Calculated properties

When ZnCdTe<sub>2</sub> (space group #115) is calculated with hybrid DFT (HSE06) (remark: doubtful: it includes the strain energy of another functional's geometry), the energy relative to the R3m structure is -7.74 meV/atom.